Formula  Functional  Remark  Single-path rate of place exchange between adatom and surface atom at 25 °C [s⁻¹]  Single-path rate of place exchange between adatom and surface atom at 100 °C [s⁻¹]  Single-path rate of place exchange between adatom and surface atom at 250 °C [s⁻¹]  Single-path rate of place exchange between adatom and surface atom at 400 °C [s⁻¹]
single Mo atom adsorbed on W(211)  transition-state theory on PBEsol  the same calculation in r2SCAN+rVV10 missed its lab check on barriers; the prefactor is assumed, and may be tenfold off  8.4e-20  1.8e-13  3.1e-06  0.031
a single W adatom on one layer of pseudomorphic Zn on Cu(100)  transition-state theory on RPBE with r²SCAN+rVV10's prefactor  not checked against measurements; the adatom is metastable, as it's lower once it enters or rearranges the surface; functionals disagree on its spin; the added element's arrangement is assumed; the prefactor is assumed, and may be tenfold off; only a scale, as the barrier is under 3 kT  2.9e+11  4.3e+11  6.8e+11  8.7e+11
single Co adatom on a single pseudomorphic layer of Ti on Ta(110)  transition-state theory on RPBE with PBEsol's prefactor  not checked against measurements; functionals disagree on its spin; the added element's arrangement is assumed; the prefactor is assumed, and may be tenfold off  7.6e-07  0.0037  60  13000
single adsorbed Co atom on Co(0001) surface-alloyed with In to 25% of the top layer  transition-state theory on r²SCAN+rVV10 with RPBE's prefactor  not checked against measurements; the adatom is metastable, as it's lower once it enters or rearranges the surface; the added element's arrangement is assumed; the prefactor is assumed, and may be tenfold off  2.4e-11  1.1e-06  0.22  200
a single Ru adatom on Mo(110) with Ag in a quarter of its top layer  transition-state theory on r²SCAN+rVV10  not checked against measurements; the adatom is metastable, as it's lower once it enters or rearranges the surface; the added element's arrangement is assumed; the prefactor is assumed, and may be tenfold off  6.8e-12  4e-07  0.11  110
a single Co adatom on one layer of pseudomorphic Ni on Ru(0001)  transition-state theory on RPBE with PBEsol's prefactor  not checked against measurements; it's partly embedded in the top layer; the added element's arrangement is assumed; the prefactor is assumed, and may be tenfold off  27000  1.2e+06  9.6e+07  1.1e+09
single adsorbed Ir atom on Ir(111) surface-alloyed with Zr to 25% of the top layer  transition-state theory on RPBE with r²SCAN+rVV10's prefactor  not checked against measurements; functionals disagree on its spin; the added element's arrangement is assumed; the prefactor is assumed, and may be tenfold off  2.3e-06  0.0089  110  20000